| Crystal | Space group | Case | Functional | Lowest zone-center optical phonon frequency (negative if imaginary) [cm^-1] |
|---|---|---|---|---|
| MnAg2Sn | No. 225 | - | PBEsol | 103.8 |
| Sc3Zn2In | P4/mmm | - | BEEF-vdW | 86.07 |
| Ca5PdCu4 | No. 123 | - | PBEsol | 42.89 |
| CsGa6 | No. 221 | - | vdW-DF2 | -48.12 |
| TaNbMo2 | Pmmm | -1% biaxial strain in the (010) plane | MACE-MPA-0 (machine-learned potential) | 147.4 |
| C8H12O4 | No. 2 | under an applied pressure of 6 GPa | PET-OMat-S+D3(BJ) (machine-learned potential) | 126.2 |
| Mg4NiRhRu2Sb4 | No. 23 | - | PET-OMat-S (machine-learned potential) | 67.73 |
| RhCd3Cu4 | I4/mmm | - | HSE06 | 66.03 |
| C6H2Cl2N2O | No. 19 | - | rVV10 | 19.09 |
| Hf2Zn3Si | No. 69 | - | PET-OMAD-S (machine-learned potential) | -45.34 |
| PdNi2Cd | No. 123 | - | PET-OMat-S (machine-learned potential) | 108.6 |
| WNb3C2N2 | No. 156 | - | BEEF-vdW | 109.5 |